As₃H₇O₁₈SiTa₂ (P1)
functional: G0W0 from r2SCAN
minimum direct band gap E_g (G0W0 on r2SCAN): 6.78 eV
r2SCAN-based G0W0 direct–fundamental gap difference: 0.03 eV

barium diiodide (Pmn2₁)
functional: r2SCAN
optical dielectric constant calculated with r2SCAN: 3.51

KGe2N3 (Cmc21)
functional: HSE06
theoretical energy gap: 3.29 eV

C₂MoSc (P6₃/m)
functional: r2SCAN
mass per unit volume: 6.14 g cm⁻³
formation energy with respect to competing phases: 29 meV/atom
atomisation energy per atom: 6.69 eV atom⁻¹
DOS at E_F: 0.45 per eV per atom

BeCl₃K (R3m)
functional: HSE06
theoretical energy gap: 6.23 eV

vacancy-ordered double perovskite rubidium hexabromostannate(IV) (Fm-3m)
functional: Pollmann-Büttner model on r2SCAN+rVV10, with the ions' screening
E_b (direct exciton, electronic + ionic screening): 0.2091 eV
radius of the direct exciton with lattice screening: 7.4 angstrom

I₃InLa₃ (Pm-3m)
functional: phonons alone in r2SCAN, at 300 K
electron mean free path λ at room temperature (r2SCAN): 14.7 nm

Ru₃Ti₅ (Im-3m)
functional: r2SCAN
formation energy per atom: -0.59 eV atom⁻¹

ClISb₂Se₂ (Pmn2₁)
functional: r2SCAN+rVV10
minimum optical phonon frequency at q = 0: -21 cm^-1
top of the phonon spectrum at Γ with the LO–TO correction applied: 227 cm^-1

HgIn₂O₄ (Fd-3m)
functional: r2SCAN
remark: without LO-TO splitting
highest-frequency Γ mode without LO–TO splitting: 585 cm^-1

Ca(IO3)2 (P21)
functional: r2SCAN
static dielectric constant: 6.7

Co₃O₆Y (C2/m), temperature: 300
functional: Boltzmann equation in r2SCAN
Tr(κ_L)/3 at room temperature from DFT (r2SCAN) and the Boltzmann transport equation: 31.33 W/(m K)
smallest principal value of the lattice thermal conductivity tensor at room temperature calculated with the r²SCAN functional: 14.81 W/(m K)
κ_ph anisotropy (most conductive over least conductive direction) at room temperature in r2SCAN: 3.0
mode-averaged phonon linewidth normalized by frequency at room temperature with the r2SCAN meta-GGA: 0.5 %
fraction of the phonon thermal conductivity carried by interband tunneling at room temperature (r2SCAN BTE): 1 %

Ga₂PSb (I-42d)
functional: HSE06
formation energy per atom: -0.35 eV atom⁻¹

H₃HfTi (C2/m)
functional: r2SCAN
theoretical energy gap: 0.00 eV

BaGe2S5 (Fd-3m)
functional: r2SCAN+rVV10 with independent particles and HSE06's gap
polarization-dependent absorption edge shift: 0.00 eV
optical absorption coefficient α at 589 nm: 0.00 per μm

CdCl₆Hf (P-31c)
functional: the Bethe-Salpeter equation (on r2SCAN's bands)
first bright exciton's total oscillator strength: 0.13 per nm³
singlet–triplet energy gap ΔE_ST: 292.5 meV
f_osc (first bright exciton, optimal polarization): 0.2 per nm³
BSE-calculated electron–hole binding energy of the lowest-lying spin-singlet exciton: 1.342 eV
E(first bright exciton) − E(S_1): 4 meV